Computed values

## HfN2W (Pmm2)
RPBE results
calculated energy band gap: 0.0 eV

## Ta2O5 (I4/mmm)
GGA-PBE results
ΔE (vs. Pmm2 phase): 66.17 meV atom⁻¹

## Ag2CuSn (Fm-3m)
GGA-PBE results
N(E) within ~0.2 eV of E_F: 0.224 states/eV per atom
⟨v_F⟩: 11.59 10⁵ m/s
C11: 74.62 GPa
C12: 85.64 GPa
C44: 32.74 GPa
direction-averaged Drude plasma frequency: 6.597 eV

## KO6Ru2Sc (P4/mmm)
MACE-MPA-0 (machine-learned potential) results
K_0: 187 GPa

## AlN6Sc3Y2 (Cm)
MACE-MPA-0+D3(BJ) (machine-learned potential) results
cell volume per atom: 12 Å³ per atom

## CoCuTi2 (P4/mmm)
GGA-PBEsol results
N(E) within ~0.2 eV of E_F: 1.268 states/eV per atom
spin polarization around the Fermi energy: 3.53 %
max. atomic spin moment m_s: 0.600 μ_B

## TiCrN2 (P-3m1), +1% biaxial strain in the (0001) plane
r2SCAN meta-GGA results
calculated energy band gap: 0.0 eV

## CHf4N4Zr (R3m), ε_[1-100] = +1.2%, uniaxial
GGA-PBEsol results
N(E) within ~0.2 eV of E_F: 0.304 states/eV per atom

## Fe2MnNi9 (P4/mmm), +0.5% biaxial strain parallel to (001)
GGA-PBEsol results
net spin moment: 1.2 μ_B/atom

## Sb2S3 (C2/m)
PBE+D3(BJ) results
electron effective mass: 0.23 m0

## H4HfSc (R-3m)
PET-MAD-S 1.6 (machine-learned potential) results
remark: without LO-TO splitting
highest Γ-point phonon frequency: 1395 cm⁻¹

## cubic perovskite potassium bismuthate (Pm-3m), pressure: 2 GPa
RPBE results
electronic density of states at the Fermi level N(E_F): 0.429 states/eV per atom

## SnBi2S2Te2 (I-4m2)
MACE-MPA-0 (machine-learned potential) results
remark: without LO-TO splitting
highest Γ-point phonon frequency: 226 cm⁻¹

## BeMgS4Zn2 (R3m), ε_[1-100] = +1.2%, uniaxial
GGA-PBE results
calculated energy band gap: 2.7 eV

## B2HfSc (Pmc2_1), in the HfTiB2 lattice
r2SCAN+rVV10 results
N(E) within ~0.2 eV of E_F: 0.592 states/eV per atom

## Co3PtNi3 (R3m), -1% uniaxial strain along [0001]
PET-OMat-S (machine-learned potential) results
cell volume per atom: 12 Å³ per atom

## Cd4S3Se (P3m1), -1.5% biaxial strain parallel to (0001)
GLLB-SC results
electron effective mass: 0.15 m0

## MgMoO6Pb2 (I4/m)
DFT-LDA results
electron effective mass: 0.97 m0

## LiNaNb2O6 (R3), +1.5% biaxial strain parallel to (11-20)
HSE06@PBE results
calculated minimum direct band gap: 4.989 eV

## MgPb3S5Sn (I4mm), +3% (100) biaxial strain, out-of-plane dimension fixed
GGA-PBEsol results
mean nearest-neighbour distance: 2.690 angstrom
d_min(Sn–first shell): 2.623 angstrom
longest Sn bond length in the first coordination shell: 3.378 angstrom

## Ga3SbN4 (P3m1)
PET-MAD-S 1.6 (machine-learned potential) results
cell volume per atom: 13 Å³ per atom

## CMoNTi (R3m)
PET-OMat-S (machine-learned potential) results
C44: 136.1 GPa
ν_H: 0.283
longitudinal wave speed c_L in a polycrystal: 8.071 km s⁻¹
polycrystalline transverse sound velocity: 4.441 km s⁻¹
Debye temperature from elastic wave velocities: 682.2 K

## SiGe (Imm2)
r2SCAN+rVV10 results
calculated minimum direct band gap: 0.577 eV

## H6PtRb2 (Fm-3m)
GGA-PBEsol results
K_0: 16 GPa

## Zr2OsCo3 (R-3m)
GGA-PBE results
N(E) within ~0.2 eV of E_F: 1.152 states/eV per atom
spin polarization around the Fermi energy: -10.10 %
max. atomic spin moment m_s: 0.380 μ_B

## CGaTi2 MAX phase, sheared by +5.4% between the [0001] and [11-20] axes
r2SCAN meta-GGA results
N(E) within ~0.2 eV of E_F: 0.311 states/eV per atom

## 1T-hafnium diselenide (P-3m1)
PET-MAD-S 1.6+D3(BJ) (machine-learned potential) results
cell volume per atom: 25 Å³ per atom

## AlB3N2P2 (P3m1)
r2SCAN meta-GGA results
N(E) within ~0.2 eV of E_F: 0.155 states/eV per atom

## CuKNa2O2 (I4mm)
GGA-PBEsol results
lowest zone-centre optic mode frequency (negative when imaginary): 92.74 cm⁻¹
average high-frequency dielectric constant: 3.378
n_avg (long-wavelength limit, mean over directions): 1.838

## AsClCsLa (R3m)
PET-OMAD-S (machine-learned potential) results
Voigt–Reuss–Hill shear modulus: 13.28 GPa
polycrystalline Young's modulus (Hill): 34.31 GPa
C11: 54.03 GPa
C12: 19.43 GPa
C13: 17.44 GPa
C33: 36.00 GPa

## Cu (Fm-3m)
LDA (VWN) results
N(E) within ~0.2 eV of E_F: 0.297 states/eV per atom
⟨v_F⟩: 10.97 10⁵ m/s

## delta-WN (P-6m2)
GGA-PBE results
remark: doubtful: it includes the strain energy of another functional's geometry
energy relative to wurtzite: -0.36 meV atom⁻¹